amorphous indium gallium oxide with an atomic In:Ga ratio of 1:5, 14 O atoms (those within 4 Å of the defect) at an O vacancy holding one H (charge -1; as H on metal; the missing O was bonded to 1 In and 2 Ga; nearest metals Ga at 1.4 Å, Ga at 1.6 Å, In at 2.4 Å, Ga at 2.8 Å and Ga at 3.4 Å)
functional: DFT-r2SCAN
remark: not checked against measurements; a learned potential made the glass; metals trap two of the electrons, and in HSE06 such forms are almost never as stable as charge +1; without the cell's charged background, about 0.2 eV higher per unit of positive charge
average initial-state O 1s BE shift vs. the same atoms in the defect-free cell: -0.06 eV

Pt(111), with a quarter layer of O in fcc hollows (2×2), N atom (in C5H4N; bonded to 2 C, and to Pt of the surface) of reacted pyridine (split into C5H4N (on O and Pt) and H (on Pt)), coverage 0.94 per nm²
functional: r2SCAN ΔSCF on r2SCAN+rVV10 geometries
remark: not checked against measurements; other products may be lower
core-level N 1s binding-energy shift (relative to N bonded to 2 C in gaseous pyridine, after adding the adsorbate-free surface's work function): -0.02 eV
initial-state part of the N 1s shift (relative to N bonded to 2 C in gaseous pyridine, after adding the adsorbate-free surface's work function): 2.97 eV
final-state (screening) part of the N 1s shift (relative to N bonded to 2 C in gaseous pyridine, after adding the adsorbate-free surface's work function): -2.99 eV

reaction Cu(P(CH3)3)(acac)* + H* → Cu(P(CH3)3)* + Hacac* on Al/Cu-terminated θ-CuAl2(101), Hacac: acetylacetone (enol), acac: acetylacetonate
functional: optB88-vdW//rev-vdW-DF2
remark: this method puts whole depositions too far uphill
reaction energy at infinite separation of the adsorbed species: -0.08 eV

aluminium nitride, defect pair of a substitutional Sc impurity at the Al site and a substitutional O impurity at the N site, charge 0, spin 1/2, about C1 symmetry, nucleus: Al with 3 N at 1.89 to 1.92 Å and 1 O at 1.96 Å, 2.94 Å from the atom with the most spin
functional: r2SCAN on HSE06 geometries
aluminum-27 nuclear quadrupole coupling eQV_zz/h: 8.98 MHz
Voronoi spin population of the atom: 0.188 electrons

bare Cu(111), C atom (bonded to 2 H, O and C; one of 2 alike) of intact adsorbed ethylene glycol, coverage 1.14 per nm²
functional: r2SCAN ΔSCF on r2SCAN+rVV10 geometries
remark: not checked against measurements
core-level C 1s binding-energy shift (relative to C bonded to 2 H, O and C in gaseous glycol, a mean over 2 such atoms, after adding the adsorbate-free surface's work function): -1.40 eV
initial-state part of the C 1s shift (relative to C bonded to 2 H, O and C in gaseous glycol, a mean over 2 such atoms, after adding the adsorbate-free surface's work function): 1.01 eV
final-state (screening) part of the C 1s shift (relative to C bonded to 2 H, O and C in gaseous glycol, a mean over 2 such atoms, after adding the adsorbate-free surface's work function): -2.41 eV

hydroxylated anatase TiO2(001) surface (4.7 terminal OH/nm²), Hf atom (bonded to 4 O, and to 2 O of the surface) of intact adsorbed Hf(OMe)4, θ = 0.78 nm⁻²
functional: r2SCAN ΔSCF on r2SCAN+rVV10 geometries
remark: its lab check passed, but had no case like this; the real surface's full reconstruction is left out; its calibration, in a metal, may not carry over; less sure for a transition metal in a compound
BE(Hf 4f7/2) relative to E_vac of the surface prior to adsorption (single-line experimental calibration): 22.26 eV

amorphous indium zinc oxide with an atomic In:Zn ratio of 2:1, O atom (bonded to 3 In and 1 Zn; 3.26 Å from the defect) at interstitial H (charge +1; as a hydroxyl; nearest metals Zn at 2.4 Å, In at 2.8 Å, In at 2.8 Å, In at 2.9 Å and In at 3.2 Å)
functional: HSE06 on r2SCAN geometries
remark: such values missed their lab check; a learned potential made the glass
¹⁷O quadrupole coupling C_Q (eQV_zz/h): -3.41 MHz

gaseous Mo(NtBu)H2, name: (tert-butylimido)dihydridomolybdenum
functional: binary-encounter-Bethe (BEB) theory on G0W0 levels//ωB97X-D3(BJ)
remark: not checked against measurements
maximum total ionisation cross section by electron impact: 20.3 Å²
electron ionization (EI) cross-section peak energy: 71 eV

alpha-aluminum(III) oxide [R-3c], substitutional Ta impurity at the Al site, charge 0, spin 1, about C3 symmetry, nucleus: Al with 6 O at 1.84 to 1.98 Å, 3.57 Å from the atom with the most spin, mean of 3 alike
functional: DFT-HSE06
remark: the isotropic part lacks core polarization
principal ²⁷Al hyperfine coupling of smallest magnitude: 9.56 MHz
principal ²⁷Al hyperfine coupling of second-largest magnitude: 9.67 MHz
aluminum-27 A-tensor principal value with the largest magnitude: 11.8 MHz

formation of C2H5* and I* from CH3CH2I* on the Rh(111) slab with EtCp preadsorbed at a surface density of 1.9 nm⁻², supercell area of 1.57 nm²
functional: rev-vdW-DF2
remark: this method missed its lab check on clean surfaces' barriers
transition-state energy relative to the adsorbed reactant: 0.36 eV
E_TS − E(separately adsorbed products): 1.58 eV

AlN2Ti [I41/amd], Cd diffusion via vacancies, ordered alloy, substitutional on the N site, paired with a N vacancy
functional: optB86b-vdW on r2SCAN geometries
remark: the same calculation in r2SCAN missed its lab check
Q at fixed vacancy concentration: 2.27 eV

the reaction Si2H6* → SiH3SiH2* + H* on Si-terminated NiSi2(111) precovered with 5.2 CH2CHCH2 per nm², 1.15 nm² cell
functional: optB88-vdW//rev-vdW-DF2
remark: not checked against measurements; the surface itself rearranges; the layer rearranges into a lower form than its reference; the layer rearranges into a higher form than its reference, and a lower one may exist; the layer has a lower arrangement that the search missed; the search may have missed a lower arrangement of the layer
reaction energy at infinite separation of the adsorbed species: -0.13 eV

c-boron nitride, defect pair of a B vacancy and a substitutional O impurity at the N site, charge +1, spin 3/2, about C3v symmetry, nucleus: B with 4 N at 1.56 to 1.57 Å, 3.81 Å from the atom with the most spin, mean of 3 alike
functional: DFT-HSE06
remark: a state with opposed spins is lower; not HSE06's ground state; in a test radical the isotropic part was over 25% off the all-electron value
smallest-magnitude ¹¹B A-tensor principal component: 0.26 MHz
boron-11 HFC principal value (second largest in magnitude): 0.28 MHz
largest-magnitude principal value of the ¹¹B hyperfine tensor: 1.60 MHz
core-polarization contribution to the ¹¹B isotropic hyperfine coupling constant: -0.23 MHz

single adsorbed nickel atom on (111)-oriented gold strained 1.5% in biaxial tension
functional: r2SCAN+rVV10
energy change on exchange with a surface atom: -0.452 eV

first transition state in the aqueous cleavage of the Si-O bond of Si(OH)2-O in the ring Si(OH)2O(SiH2O)3 (a cluster model of SiO2) by H2PO4⁻, 3 further explicit waters, etchant at 1 mol/L, associative path; at this point: Si-O forms
functional: ωB97M-V/SMD//B3LYP-D4
Si–O(leaving group) Wiberg bond index: 0.69
intrinsic atomic orbital partial charge on the central silicon atom: 1.90 e
net atomic charge of the leaving O from IAO population analysis: -1.00 e
Wiberg bond index (WBI) for the incipient Si–O bond: 0.22

perovskite superlattice with CaTiO3 and CaZrO3 layered parallel to the (110) plane, alternating 1 and 1 cation layers, zero stress, P21/c, pseudocubic a ≤ b, monodomain at 0 K, clamped
functional: DFT-PBEsol
remark: the same calculation in r2SCAN+rVV10 missed its lab check; r2SCAN+rVV10 overestimates undoped CaTiO3's permittivity
out-of-plane ε_r between E = ±1 MV/cm: 38.7
induced polarization P_ind (1 MV/cm, E ⊥ layers): 3.34 μC/cm²
energy-storage density W at E = 1 MV/cm (E ⊥ layers): 1.66 J/cm³